DFT results

| Formula | Space group | Method | Result |
|---|---|---|---|
| BaZrZn₄ | P6/mmm | r²SCAN | plasma energy 3.10 eV; RMS Fermi velocity 3.81 ×10⁵ m/s; λ × ρ0 21.6 ×10⁻¹⁶ Ω m²; minimum plasma frequency 1.76 eV; largest principal plasma frequency 3.58 eV; ρλ product along the best axis 16.9 ×10⁻¹⁶ Ω m² |
| ScTa₂Pt₉ | P4/mmm | r²SCAN | plasma energy 2.44 eV; RMS Fermi velocity 2.44 ×10⁵ m/s; λ × ρ0 22.9 ×10⁻¹⁶ Ω m²; minimum plasma frequency 1.73 eV; largest principal plasma frequency 2.72 eV; ρλ product along the best axis 17.9 ×10⁻¹⁶ Ω m² |
| La₂MgIr₃Al₄ | P4̄m2 | r²SCAN | plasma energy 3.67 eV; RMS Fermi velocity 3.67 ×10⁵ m/s; λ × ρ0 14.4 ×10⁻¹⁶ Ω m²; minimum plasma frequency 2.07 eV; largest principal plasma frequency 4.25 eV; ρλ product along the best axis 11.1 ×10⁻¹⁶ Ω m² |
| ScAgAs₂ | P4/nmm | r²SCAN | plasma energy 4.70 eV; RMS Fermi velocity 7.91 ×10⁵ m/s; λ × ρ0 21.6 ×10⁻¹⁶ Ω m²; minimum plasma frequency 1.77 eV; largest principal plasma frequency 5.62 eV; ρλ product along the best axis 15.8 ×10⁻¹⁶ Ω m² |
| NbRh4Pt2 | P1 | r²SCAN | plasma energy 2.48 eV; RMS Fermi velocity 1.72 ×10⁵ m/s; λ × ρ0 15.7 ×10⁻¹⁶ Ω m²; minimum plasma frequency 2.26 eV; largest principal plasma frequency 2.69 eV; ρλ product along the best axis 13.6 ×10⁻¹⁶ Ω m² |
| Y3Sc4Rh4 | Immm | r²SCAN | plasma energy 2.41 eV; RMS Fermi velocity 2.65 ×10⁵ m/s; λ × ρ0 25.7 ×10⁻¹⁶ Ω m²; minimum plasma frequency 2.06 eV; largest principal plasma frequency 2.63 eV; ρλ product along the best axis 22.2 ×10⁻¹⁶ Ω m² |
| Sr₃PtSn₃ | C2/m | r²SCAN | plasma energy 2.71 eV; RMS Fermi velocity 5.15 ×10⁵ m/s; λ × ρ0 36.6 ×10⁻¹⁶ Ω m²; minimum plasma frequency 1.80 eV; largest principal plasma frequency 3.64 eV; ρλ product along the best axis 21.1 ×10⁻¹⁶ Ω m² |
| Ca7Rh2Au2 | Imm2 | r²SCAN | plasma energy 2.12 eV; RMS Fermi velocity 3.35 ×10⁵ m/s; λ × ρ0 39.1 ×10⁻¹⁶ Ω m²; minimum plasma frequency 1.99 eV; largest principal plasma frequency 2.36 eV; ρλ product along the best axis 34.6 ×10⁻¹⁶ Ω m² |
| RbZn₁₃ | Fm3̄c | r²SCAN | plasma energy 3.52 eV; RMS Fermi velocity 7.61 ×10⁵ m/s; λ × ρ0 31.1 ×10⁻¹⁶ Ω m² |
| TaNbMoMn | F4̄3m | r²SCAN | plasma energy 5.66 eV; RMS Fermi velocity 7.42 ×10⁵ m/s; λ × ρ0 11.9 ×10⁻¹⁶ Ω m²; current spin polarisation P -49 % |
| NbCuGe | Pnma | r²SCAN | plasma energy 1.79 eV; RMS Fermi velocity 4.59 ×10⁵ m/s; λ × ρ0 73.6 ×10⁻¹⁶ Ω m²; minimum plasma frequency 1.66 eV; largest principal plasma frequency 1.97 eV; ρλ product along the best axis 63.3 ×10⁻¹⁶ Ω m² |
| PdPt₅B₃ | C2/m | r²SCAN | plasma energy 4.93 eV; RMS Fermi velocity 6.47 ×10⁵ m/s; λ × ρ0 13.7 ×10⁻¹⁶ Ω m²; minimum plasma frequency 3.17 eV; largest principal plasma frequency 5.65 eV; ρλ product along the best axis 10.8 ×10⁻¹⁶ Ω m² |
| MgCuSn | F-43m | r²SCAN | plasma energy 7.17 eV; RMS Fermi velocity 10.8 ×10⁵ m/s; λ × ρ0 10.7 ×10⁻¹⁶ Ω m² |
| Cs₂Co₃RhF₁₂ | C2/m | r²SCAN+U | plasma energy 0.71 eV; RMS Fermi velocity 0.76 ×10⁵ m/s; λ × ρ0 78.5 ×10⁻¹⁶ Ω m²; minimum plasma frequency 0.32 eV; largest principal plasma frequency 0.96 eV; ρλ product along the best axis 44.7 ×10⁻¹⁶ Ω m² |
| Ca3Cu7Ge4 | Imm2 | r²SCAN | plasma energy 3.43 eV; RMS Fermi velocity 5.13 ×10⁵ m/s; λ × ρ0 23.5 ×10⁻¹⁶ Ω m²; minimum plasma frequency 2.25 eV; largest principal plasma frequency 4.75 eV; ρλ product along the best axis 13.5 ×10⁻¹⁶ Ω m² |
| Sc₄NiZn₂Ga | R3̄m | r²SCAN | plasma energy 3.64 eV; RMS Fermi velocity 3.86 ×10⁵ m/s; λ × ρ0 15.6 ×10⁻¹⁶ Ω m²; minimum plasma frequency 3.63 eV; largest principal plasma frequency 3.66 eV; ρλ product along the best axis 15.6 ×10⁻¹⁶ Ω m² |
| LaCuSi₂ | Cmcm | r²SCAN | plasma energy 3.57 eV; RMS Fermi velocity 6.04 ×10⁵ m/s; λ × ρ0 24.6 ×10⁻¹⁶ Ω m²; minimum plasma frequency 3.31 eV; largest principal plasma frequency 4.02 eV; ρλ product along the best axis 20.7 ×10⁻¹⁶ Ω m² |
| CaNb₃O₈ | Cm | r²SCAN | plasma energy 0.44 eV; RMS Fermi velocity 1.22 ×10⁵ m/s; λ × ρ0 348 ×10⁻¹⁶ Ω m²; minimum plasma frequency 0.10 eV; largest principal plasma frequency 0.73 eV; ρλ product along the best axis 135 ×10⁻¹⁶ Ω m² |
| Pt₃Ga | P4/mbm | r²SCAN | plasma energy 3.58 eV; RMS Fermi velocity 3.69 ×10⁵ m/s; λ × ρ0 15.3 ×10⁻¹⁶ Ω m²; minimum plasma frequency 3.20 eV; largest principal plasma frequency 3.76 eV; ρλ product along the best axis 14.0 ×10⁻¹⁶ Ω m² |
| TiCu₃Zn₉ | C2/m | r²SCAN | plasma energy 3.75 eV; RMS Fermi velocity 4.61 ×10⁵ m/s; λ × ρ0 17.4 ×10⁻¹⁶ Ω m²; minimum plasma frequency 3.33 eV; largest principal plasma frequency 4.42 eV; ρλ product along the best axis 13.3 ×10⁻¹⁶ Ω m² |
| Sr₂IrCuN | P4/mmm | r²SCAN | plasma energy 4.71 eV; RMS Fermi velocity 7.00 ×10⁵ m/s; λ × ρ0 16.3 ×10⁻¹⁶ Ω m²; minimum plasma frequency 3.23 eV; largest principal plasma frequency 6.76 eV; ρλ product along the best axis 8.77 ×10⁻¹⁶ Ω m² |
| AlTa₄S₈ | P6₃/mmc | r²SCAN | plasma energy 2.55 eV; RMS Fermi velocity 4.36 ×10⁵ m/s; λ × ρ0 33.5 ×10⁻¹⁶ Ω m²; minimum plasma frequency 1.93 eV; largest principal plasma frequency 2.81 eV; ρλ product along the best axis 26.7 ×10⁻¹⁶ Ω m² |
| SrNiCuSi₂ | I4̄m2 | r²SCAN | plasma energy 5.42 eV; RMS Fermi velocity 5.98 ×10⁵ m/s; λ × ρ0 10.7 ×10⁻¹⁶ Ω m²; minimum plasma frequency 5.25 eV; largest principal plasma frequency 5.74 eV; ρλ product along the best axis 10.7 ×10⁻¹⁶ Ω m² |
| NpSi | Pnma | r²SCAN | plasma energy 2.72 eV; RMS Fermi velocity 3.26 ×10⁵ m/s; λ × ρ0 22.9 ×10⁻¹⁶ Ω m²; minimum plasma frequency 2.43 eV; largest principal plasma frequency 3.15 eV; ρλ product along the best axis 18.0 ×10⁻¹⁶ Ω m² |
| Sr₆Rh₂Ag | P3̄1m | r²SCAN | plasma energy 2.19 eV; RMS Fermi velocity 3.47 ×10⁵ m/s; λ × ρ0 38.0 ×10⁻¹⁶ Ω m²; minimum plasma frequency 2.07 eV; largest principal plasma frequency 2.25 eV; ρλ product along the best axis 36.8 ×10⁻¹⁶ Ω m² |
| BaMgZn₃ | P4₂/mmc | r²SCAN | plasma energy 4.45 eV; RMS Fermi velocity 5.51 ×10⁵ m/s; λ × ρ0 15.2 ×10⁻¹⁶ Ω m²; minimum plasma frequency 4.29 eV; largest principal plasma frequency 4.52 eV; ρλ product along the best axis 14.1 ×10⁻¹⁶ Ω m² |
| Ca₃Ni₈Cu | R3̄m | r²SCAN | plasma energy 3.18 eV; RMS Fermi velocity 2.89 ×10⁵ m/s; λ × ρ0 15.9 ×10⁻¹⁶ Ω m²; minimum plasma frequency 2.57 eV; largest principal plasma frequency 3.45 eV; ρλ product along the best axis 14.1 ×10⁻¹⁶ Ω m² |
| CeCu4Al | Cmmm | r²SCAN | plasma energy 3.81 eV; RMS Fermi velocity 3.67 ×10⁵ m/s; λ × ρ0 13.9 ×10⁻¹⁶ Ω m²; minimum plasma frequency 3.36 eV; largest principal plasma frequency 4.10 eV; ρλ product along the best axis 12.7 ×10⁻¹⁶ Ω m² |
| SrSc₂Zn₉ | R3̄m | r²SCAN | plasma energy 4.17 eV; RMS Fermi velocity 4.64 ×10⁵ m/s; λ × ρ0 14.0 ×10⁻¹⁶ Ω m²; minimum plasma frequency 3.70 eV; largest principal plasma frequency 4.39 eV; ρλ product along the best axis 12.5 ×10⁻¹⁶ Ω m² |
| Sr₂Ag₄Zn | P2₁/m | r²SCAN | plasma energy 3.63 eV; RMS Fermi velocity 5.56 ×10⁵ m/s; λ × ρ0 22.8 ×10⁻¹⁶ Ω m²; minimum plasma frequency 2.81 eV; largest principal plasma frequency 4.33 eV; ρλ product along the best axis 17.3 ×10⁻¹⁶ Ω m² |
| CaAl₂Ge₂ | P6₃/mmc | r²SCAN | plasma energy 1.44 eV; RMS Fermi velocity 3.92 ×10⁵ m/s; λ × ρ0 100 ×10⁻¹⁶ Ω m²; minimum plasma frequency 1.28 eV; largest principal plasma frequency 1.72 eV; ρλ product along the best axis 73.6 ×10⁻¹⁶ Ω m² |
| Mg3In12Sn | P4/mmm | r²SCAN | plasma energy 7.01 eV; RMS Fermi velocity 11.2 ×10⁵ m/s; λ × ρ0 11.9 ×10⁻¹⁶ Ω m²; minimum plasma frequency 6.43 eV; largest principal plasma frequency 7.29 eV; ρλ product along the best axis 11.1 ×10⁻¹⁶ Ω m² |